DFT results

At the r2SCAN with spin-orbit coupling level, rhombohedral sodium hexachlorostannate (space group R3, no. 146) shows a band gap with spin-orbit coupling in r2SCAN of 3.62 eV.

According to r2SCAN with spin-orbit coupling, Ba2TeI3 (space group P-1) has a band gap with spin-orbit coupling in r2SCAN of 1.91 eV.

According to r2SCAN with spin-orbit coupling, tetragonal rubidium tetrachloroplatinate (space group P4/mmm, no. 123) has a band gap with spin-orbit coupling in r2SCAN of 1.98 eV.